{"compound": "ordered MgAl₁.₅In₀.₅Se₄", "space_group": "No. 166", "method": "AK13", "conduction-band effective mass [m_0]": 0.39}
{"compound": "Pb3SnTe4", "space_group": "C2/m", "method": "PBEsol", "remark": "doubtful", "conduction-band effective mass [m_0]": 0.12}
{"compound": "Sr₂AgSb", "space_group": "No. 166", "method": "mBJ", "conduction-band effective mass [m_0]": 0.18}
{"compound": "ordered In₀.₂₅Ga₁.₂₅Al₀.₅O₃", "space_group": "No. 1", "method": "LDA", "conduction-band effective mass [m_0]": 0.26}